- Zr2N2Te (space group P63/mmc), +2% biaxial strain in the (0001) plane, other dimensions held: PBEsol lowest zone-center optical phonon frequency (negative if imaginary) 65.20 cm⁻¹
- ordered Ti0.25Hf0.25Zr0.5 (space group Cmmm): OFR2 DOS within ~0.2 eV of EF 1.512 states/eV per atom, Fermi velocity averaged over the Fermi surface 3.984 10⁵ m/s
- ScAuGe (space group F-43m), -1.6% uniaxial strain along [111]: LDA strain energy 2.633 meV atom⁻¹, σ_uniaxial (tensile > 0) -2.700 GPa
- SrCu2GaSn (space group Imm2): optB88-vdW enthalpy of formation -0.26 eV/atom